Calculations on Ca$_{5}$VN$_{5}$ (Pbcm) (at 600 K) with r2SCAN yield a lattice thermal conductivity (a) of 2.4 W/(m K), a lattice thermal conductivity (b) of 2.4 W/(m K) and a lattice thermal conductivity (c) of 2.7 W/(m K).